DFT results

Experiment gives NaSb (P21/c) a band gap of 0.82 eV and a density of 4.03 g/cm³ (X-ray). According to HSE, NaSb [P21/c] has a computed minimum vertical gap between the valence and conduction bands of 1.10 eV, a ρ of 4.03 g/cc and a decomposition energy ΔE_d (compound minus competing phases) of -31 meV atom⁻¹.